reduced-density amorphous InGaZnO4 (ρ = 5.53 g cm⁻³), Ga atom (bonded to 4 O; 3.88 Å from the defect) at an O vacancy holding two H (charge 0; as two H on metals; the missing O was bonded to 1 In, 1 Ga and 1 Zn; nearest metals Zn at 2.6 Å, In at 2.6 Å, Ga at 2.7 Å, Zn at 2.9 Å and Zn at 3.2 Å) by LAK on r²SCAN geometries (remark: such values missed their lab check; a learned potential made the glass; the sign means little, as η is near 1) -> quadrupole coupling C_Q of ⁷¹Ga -16.9 MHz